Task: estimate the r²SCAN+rVV10 result for Rb₂Cr₂GeSe₆ (space group C2/m).
Answer: effective mass of electrons 1.50 m_0

Task: estimate the r²SCAN+rVV10 result for Cs₃BaSr₂Cl₉ (space group P-3m1).
Answer: effective mass of electrons 0.47 m_0

Task: estimate the r²SCAN result for KFeVS₃ (space group P2₁/m).
Answer: effective mass of electrons 5.30 m_0

Task: estimate the r²SCAN+U result for NiCo₂SiO₄ (space group Cm).
Answer: effective mass of electrons 0.54 m_0

Q: What does r²SCAN+U+rVV10 give for RbCrSbCl₆ (space group C2)?
A: The effective mass of electrons is 12.00 m_0.

Task: estimate the r²SCAN+rVV10 result for RbZnInAs2 (space group C2/m).
Answer: effective mass of electrons 0.23 m_0

Q: What does r²SCAN give for Ca(BF4)2 (space group C2/m)?
A: The effective mass of electrons is 0.78 m_0.

Q: What does r²SCAN+U+rVV10 give for ZrVCl6 (space group P-31c)?
A: The effective mass of electrons is 5.40 m_0.